Simulation summary

Q: What does rev-vdW-DF2 give for Al(Me-amd)(CH3)2 adsorbed on Cu(111) (Me-amd: N,N'-dimethylacetamidinate) (remark: this method missed its lab check on binding energies)?
A: The ΔG_ads (harmonic approximation, 200 °C, 10 Pa) is 0.67 eV, the ΔG_ads (harmonic approximation, 300 °C, 10 Pa) is 1.01 eV and the ΔG_ads (harmonic approximation, 400 °C, 10 Pa) is 1.33 eV.

Task: estimate the RPBE//rev-vdW-DF2 result for W(110) with adsorbed AlH2F (remark: the same calculation in rev-vdW-DF2 missed its lab check on binding energies; some starts fell apart, so it may be short-lived).
Answer: ΔG_ads (harmonic approximation, 200 °C, 10 Pa) -1.63 eV, ΔG_ads (harmonic approximation, 300 °C, 10 Pa) -1.38 eV and ΔG_ads (harmonic approximation, 400 °C, 10 Pa) -1.14 eV

Task: estimate the r²SCAN+rVV10//rev-vdW-DF2 result for WOI3 adsorbate on the silicon-terminated (112) face of tetragonal-phase WSi2 (remark: the same calculation in rev-vdW-DF2 missed its lab check on binding energies; the surface itself rearranges; some starts fell apart, so it may be short-lived).
Answer: ΔG_ads (harmonic approximation, 200 °C, 10 Pa) -2.51 eV, ΔG_ads (harmonic approximation, 300 °C, 10 Pa) -2.19 eV and ΔG_ads (harmonic approximation, 400 °C, 10 Pa) -1.88 eV

Q: What does rev-vdW-DF2 give for cyclo[CH(CH3)CH2CH2CH2CH2]* on Rh(211) (remark: this method missed its lab check on binding energies)?
A: The ΔG_ads (harmonic approximation, 200 °C, 10 Pa) is 0.36 eV, the ΔG_ads (harmonic approximation, 300 °C, 10 Pa) is 0.62 eV and the ΔG_ads (harmonic approximation, 400 °C, 10 Pa) is 0.88 eV.

Task: estimate the RPBE//rev-vdW-DF2 result for CH3NH2 on Si-terminated NiSi2(111) (remark: the same calculation in rev-vdW-DF2 missed its lab check on binding energies).
Answer: ΔG_ads (harmonic approximation, 200 °C, 10 Pa) 0.76 eV, ΔG_ads (harmonic approximation, 300 °C, 10 Pa) 1.00 eV and ΔG_ads (harmonic approximation, 400 °C, 10 Pa) 1.24 eV

Task: estimate the r²SCAN+rVV10//rev-vdW-DF2 result for Co(0001) with adsorbed C2H4 (remark: the same calculation in rev-vdW-DF2 missed its lab check on binding energies).
Answer: ΔG_ads (harmonic approximation, 200 °C, 10 Pa) -0.14 eV, ΔG_ads (harmonic approximation, 300 °C, 10 Pa) 0.10 eV and ΔG_ads (harmonic approximation, 400 °C, 10 Pa) 0.35 eV

Task: estimate the rev-vdW-DF2 result for CO2 adsorbed on Si-terminated hexagonal MoSi2(10-11) (remark: this method missed its lab check on binding energies).
Answer: ΔG_ads (harmonic approximation, 200 °C, 10 Pa) 0.60 eV, ΔG_ads (harmonic approximation, 300 °C, 10 Pa) 0.86 eV and ΔG_ads (harmonic approximation, 400 °C, 10 Pa) 1.11 eV

Task: estimate the rev-vdW-DF2 result for SiH2Cl2/HfSi(210) (Si termination, lattice parameters b < c < a) (remark: this method missed its lab check on binding energies).
Answer: ΔG_ads (harmonic approximation, 200 °C, 10 Pa) -0.48 eV, ΔG_ads (harmonic approximation, 300 °C, 10 Pa) -0.23 eV and ΔG_ads (harmonic approximation, 400 °C, 10 Pa) 0.03 eV